Calculated properties

We ran HSE on HfZrNb2V4Ge4 in I4mm and found that its electronic density of states near the Fermi level (within about 0.4 eV) is 0.341 states/eV per atom.